First-principles data

Within r²SCAN + T-matrix and Boltzmann transport, a cobalt atom occupying a silicon lattice site in zinc-blende GeSi (F-43m) (ordered structure, neutral charge state with 1 unpaired electron, defect concentration 1×10²⁰ cm⁻³) (remark: this method missed its lab check; leaves out scattering by the defect's spin or reorientation; rough, as its electronic state depends on the k-points; the real, disordered material conducts heat much less well) is found to have a lattice thermal conductivity (T = 300 K, boundary mean free path Λb = 20 nm) of 6.98 W/mK, a lattice thermal conductivity (T = 300 K, boundary mean free path Λb = 100 nm) of 12.8 W/mK and a lattice thermal conductivity (T = 300 K, boundary mean free path Λb = 1000 nm) of 19.1 W/mK. Within HSE06 (partly with r²SCAN force constants) + T-matrix and Boltzmann transport, an yttrium atom occupying a silicon lattice site in 3C-CSi (F-43m) (charge-neutral paramagnetic centers with 1 unpaired electron, N_def = 1×10^20 cm^-3) (remark: the same calculation in r2SCAN missed its lab check; leaves out scattering by the defect's spin or reorientation; may not be converged in the phonon mesh; from a small supercell, whose images affect the defect strongly) is found to have a lattice thermal conductivity (T = 300 K, boundary mean free path Λb = 20 nm) of 30.4 W/mK, a lattice thermal conductivity (T = 300 K, boundary mean free path Λb = 100 nm) of 64.8 W/mK and a lattice thermal conductivity (T = 300 K, boundary mean free path Λb = 1000 nm) of 98.4 W/mK. An antimony atom occupying a zinc lattice site in GaInO4Zn (R3m) (ordered cell, defect charge +2, 1 unpaired e⁻, free-carrier scattering omitted, nd = 1e20 cm⁻³, isotropic average) was studied in r²SCAN + T-matrix and Boltzmann transport (remark: this method missed its lab check on dopants that give free carriers; the defect's scattering is probably a little low; leaves out scattering by the defect's spin or reorientation; the real, disordered material conducts heat much less well), where its lattice thermal conductivity (T = 300 K, boundary mean free path Λb = 20 nm) equals 4.47 W/mK, its lattice thermal conductivity (T = 300 K, boundary mean free path Λb = 100 nm) equals 6.51 W/mK and its lattice thermal conductivity (T = 300 K, boundary mean free path Λb = 1000 nm) equals 8.86 W/mK. Within r²SCAN + T-matrix and Boltzmann transport, a chromium atom occupying a gallium lattice site in 3C-GaP (charge state -1, 4 unpaired electrons, free-carrier scattering neglected, defect concentration 1 × 10²⁰ cm⁻³) (remark: this method missed its lab check on dopants that give free carriers; the defect's scattering is probably a little low; leaves out scattering by the defect's spin or reorientation; rough, as its electronic state depends on the k-points) is found to have a lattice thermal conductivity at 300 K with defect scattering from force-constant changes only of 22.5 W/mK. A nickel atom occupying an aluminum lattice site in cubic AlAs (neutral defect with 3 unpaired electrons) was studied in r²SCAN + T-matrix and Boltzmann transport (remark: this method missed its lab check; leaves out scattering by the defect's spin or reorientation), where its phononic thermal conductivity at 300 K with 1 × 10¹⁷ defects per cubic centimeter equals 100 W/mK, its κ_lat(300 K) at a defect concentration of 1×10¹⁸ cm⁻³ equals 99.4 W/mK, its lattice heat conductivity for 1 × 10¹⁹ defects per cubic centimeter at 300 K equals 90.8 W/mK, its lattice thermal conductivity at 300 K for a defect concentration of 1 × 10²⁰ cm⁻³ equals 57.5 W/mK and its lattice thermal conductivity κL (300 K, 1e21 defects/cm³) equals 23.8 W/mK. A copper interstitial defect in cubic diamond (C) (charge-neutral, 1 unpaired spin) was studied in PBEsol (partly with r²SCAN force constants) + T-matrix and Boltzmann transport (remark: the same calculation in r2SCAN missed its lab check; leaves out scattering by the defect's spin or reorientation; rough, as it's largely extrapolated to long waves; rough, as its electronic state depends on the k-points; the force constants are rough), where its lattice thermal conductivity κL (300 K, 1e21 defects/cm³) equals 80.7 W/mK. A hydrogen atom occupying an arsenic lattice site in zinc-blende AsIn (F-43m) (charge state 0, off-center H resembling a vacancy-interstitial pair, defect density 1e20 cm⁻³) was studied in HSE06 (partly with r²SCAN force constants) + T-matrix and Boltzmann transport (remark: the same calculation in r2SCAN missed its lab check; from a small supercell, whose images affect the defect strongly), where its lattice thermal conductivity (T = 300 K, boundary mean free path Λb = 20 nm) equals 2.32 W/mK, its lattice thermal conductivity (T = 300 K, boundary mean free path Λb = 100 nm) equals 3.90 W/mK and its lattice thermal conductivity (T = 300 K, boundary mean free path Λb = 1000 nm) equals 6.50 W/mK. A lanthanum atom occupying an indium lattice site in wurtzite InN (neutral defects at 1e20 cm⁻³) was studied in HSE06 (partly with r²SCAN force constants) + T-matrix and Boltzmann transport (remark: the same calculation in r2SCAN missed its lab check), where its in-plane (⊥ c) lattice thermal conductivity at 300 K equals 76.7 W/mK and its lattice thermal conductivity along the c axis at 300 K equals 76.7 W/mK. Y on B's site in cubic BAs (F-43m) (charge +2, Y relaxed off the site, no free-carrier scattering, 1e20 defects/cm³) was studied in r²SCAN + T-matrix and Boltzmann transport (remark: this method missed its lab check on dopants that give free carriers; rough, as its electronic state depends on the k-points; sensitive to a small gap between the defect's levels), where its lattice thermal conductivity at 300 K with defect scattering from the mass difference only equals 185 W/mK and its lattice thermal conductivity at 300 K with defect scattering from force-constant changes only equals 89.6 W/mK. A tungsten atom occupying an aluminum lattice site in 2H-AlN (q = +2, S = 1/2, no electron-phonon scattering, defect density 1e20 cm⁻³, orientational average) was studied in HSE06 (partly with r²SCAN force constants) + T-matrix and Boltzmann transport (remark: the same calculation in r2SCAN missed its lab check on dopants that give free carriers; the defect's scattering is probably a little low; leaves out scattering by the defect's spin or reorientation; from a small supercell, whose images affect the defect strongly; the force constants are rough), where its lattice thermal conductivity (T = 300 K, boundary mean free path Λb = 20 nm) equals 26.1 W/mK, its lattice thermal conductivity (T = 300 K, boundary mean free path Λb = 100 nm) equals 48.0 W/mK and its lattice thermal conductivity (T = 300 K, boundary mean free path Λb = 1000 nm) equals 65.1 W/mK. An indium atom occupying a zinc lattice site in sphalerite SeZn (1E20 defects/cc, defect charge +1, free-carrier scattering off) was studied in r²SCAN + T-matrix and Boltzmann transport (remark: this method missed its lab check on dopants that give free carriers; the defect's scattering is probably a little low), where its lattice thermal conductivity (T = 300 K, boundary mean free path Λb = 20 nm) equals 3.82 W/mK, its lattice thermal conductivity (T = 300 K, boundary mean free path Λb = 100 nm) equals 7.43 W/mK and its lattice thermal conductivity (T = 300 K, boundary mean free path Λb = 1000 nm) equals 12.3 W/mK. A bismuth atom occupying a silicon lattice site in beta-N4Si3 (Bi shifted off its lattice site (interstitial-like, adjacent vacancy), net defect charge -1, no phonon scattering by carriers, direction-averaged) was studied in HSE06 (partly with r²SCAN force constants) + T-matrix and Boltzmann transport (remark: the same calculation in r2SCAN missed its lab check on dopants that give free carriers; the defect's scattering is probably a little low; rough, as it's largely extrapolated to long waves; this method makes the pure crystal's conductivity far too high), where its lattice thermal conductivity κL (300 K, 1e21 defects/cm³) equals 13.8 W/mK. Within r²SCAN + T-matrix and Boltzmann transport, an arsenic atom occupying an oxygen lattice site in wurtzite BeO (neutral defect, S = 1/2, concentration 1 × 10²⁰ cm⁻³, directionally averaged) (remark: this method missed its lab check; leaves out scattering by the defect's spin or reorientation) is found to have a lattice thermal conductivity at 300 K with defect scattering from the mass difference only of 182 W/mK and a lattice thermal conductivity at 300 K with defect scattering from force-constant changes only of 134 W/mK. Within PBEsol (partly with r²SCAN force constants) + T-matrix and Boltzmann transport, a silicon interstitial defect in bixbyite In2O3 (q = +4, no scattering by free electrons or holes) (remark: the same calculation in r2SCAN missed its lab check on dopants that give free carriers; the defect's scattering is probably a little low) is found to have a phononic thermal conductivity at 300 K with 1 × 10¹⁷ defects per cubic centimeter of 12.8 W/mK, a κ_lat(300 K) at a defect concentration of 1×10¹⁸ cm⁻³ of 12.7 W/mK, a lattice heat conductivity for 1 × 10¹⁹ defects per cubic centimeter at 300 K of 11.8 W/mK and a lattice thermal conductivity at 300 K for a defect concentration of 1 × 10²⁰ cm⁻³ of 8.04 W/mK.